formula, symmetry, theory, result
cubic lithium thallium lanthanum chloride LiTl2LaCl6, Fm-3m, r2SCAN+rVV10, mean atomic volume 28.2 Å³/atom
trigonal mercury niobium oxide HgNbO3, P-31m, r2SCAN+D4, min. optical phonon freq. -93 cm-1; top of the phonon spectrum at Γ with the LO–TO correction applied 734 cm-1
tetragonal Br1 O1 Y1, P4/nmm, r2SCAN+rVV10, electron effective mass m* 0.66 m_0
Li3Al2Nb3O12, R3, LDA, mean atomic volume 9.6 Å³/atom
CaSc2S4, Cmcm, r2SCAN, ion-clamped dielectric constant (r²SCAN) 6.88
tetragonal TiRh9 intermetallic, P4/m, "PBEsol, at 300 K with vibrations", "finite-temperature volume V at room temperature (DFT-PBEsol, vibrations included) 13.72 Å³/atom"
tetragonal Na3TbTl4 intermetallic, I-4m2, "PBEsol, quasi-harmonic to first order", average linear thermal expansion coefficient at room temperature (PBEsol) 25.1 ppm/°C; thermodynamic Gruneisen parameter γth from PBEsol at room temperature 1.59; PBEsol temperature derivative of pressure at constant volume at room temperature 2.51 MPa/K
rhombohedral LiWIr2 intermetallic, R3m, r2SCAN, D_calc 16.47 g cm⁻³; E_coh 6.12 eV per atom; density of states at the Fermi energy 0.48 per eV per atom